1. triclinic Fe₂AsPTe₂ (#2): r²SCAN+rVV10 (remark: doubtful) electron effective mass 1.09 mₑ
2. orthorhombic WSi₃O₈ (#71): HSE electron effective mass 1.95 mₑ
3. trigonal Sn₂PtS₆ (#164): rVV10 electron effective mass 0.42 mₑ
4. Mg2AlNO2 (Cmc21): HSE electron effective mass 0.33 mₑ
5. Cd3Mn2SeTe4 (I-4m2): PBEsol+U (remark: not the ground state) electron effective mass 0.06 mₑ
6. CsRbK2MgAs2 (R3m): GGA-PBEsol electron effective mass 0.22 mₑ
7. trigonal CsSrTlI₆ (#149): TASK electron effective mass 1.59 mₑ
8. CaMg2P2 (P-3m1): DFT-LDA electron effective mass 0.39 mₑ